According to r2SCAN+rVV10//rev-vdW-DF2, AlH₂ on Al-terminated θ-CuAl₂(001) (remark: the same calculation in rev-vdW-DF2 missed its lab check) has a formation energy using bulk aluminum and the gas-phase H₂ molecule as references of -0.35 eV.